r²SCAN run on Co3Si [P63/mmc], (10-10) surface finished: work function = 4.73 eV
r²SCAN run on MgAu5Ga (112) surface [#123] finished: work function = 4.79 eV
r²SCAN run on Sc3AlC4 [Immm], (112) surface finished: work function = 3.44 eV
r²SCAN run on Mn [P4132], (100) surface finished: work function = 3.87 eV; vs experiment: Mn (I-43m): work function 3.83 eV (recommended value)
r²SCAN run on BaTi2As2O (001) surface [#123] finished: work function = 1.15 eV
r²SCAN run on W4Re (115) surface [#69] finished: work function = 4.92 eV
r²SCAN run on Zr2IrGa8 [P4/mmm], (113) surface finished: work function = 4.52 eV
r²SCAN run on AcS (100) surface [#225] finished: work function = 1.74 eV
r²SCAN run on VMo4Si3 (301) surface [#140] finished: work function = 4.42 eV
GGA-PBEsol run on ZrCoP (112) surface [#62], no spin finished: work function = 4.00 eV
r²SCAN run on Ni2Pt3 (100) surface [#2] finished: work function = 5.22 eV
GGA-PBEsol run on TmCoGe (201) surface [#62], no spin finished: work function = 3.74 eV
r2SCAN+rVV10 run on Zr2N (110) surface [#136] finished: work function = 3.42 eV
r²SCAN run on TbMgGa3 (150) surface [#63] finished: work function = 3.90 eV
r²SCAN run on HfIn (201) surface [#123] finished: work function = 3.97 eV
r²SCAN run on Y2Rh3Ge (21-31) surface [#166] finished: work function = 3.43 eV